In5Ni (space group I4/mcm) ((001) biaxial strain, ε = +0.75%) was studied in r2SCAN, where its calculated band gap Eg equals 0.00 eV.
Within PBEsol, Ni8P2Sb (space group C2/m) is found to have a calculated band gap Eg of 0.00 eV.
Within LC-ωPBE, Cu3Ga3Se8Si (space group P-4) is found to have a calculated band gap Eg of 6.89 eV.
Within HSE06, K2Se4SnZn (space group I-42m) (lattice fixed to that of Tl2ZnSnSe4) is found to have a calculated band gap Eg of 2.86 eV.
V2Sn (space group Cmcm) (on the lattice of V2Al) was studied in LDA, where its calculated band gap Eg equals 0.00 eV.
Within LDA, Cd2Mg6S5Te3 (space group P3m1) is found to have a calculated band gap Eg of 0.37 eV.
Within DD-r2SCANH, Br4Fr3K (space group Cmmm) (+1.5% uniaxial deformation along [010]) is found to have a calculated band gap Eg of 6.67 eV.
Within HSE06, MgNiZn10 (space group Imm2) (lattice fixed to that of NiPdZn10) is found to have a calculated band gap Eg of 0.00 eV.